Calculated properties

Mg2Rh5GeB2 (P4/mbm), r2SCAN structure | DFT-r2SCAN | average Fermi velocity: 4.95 ×10⁵ m/s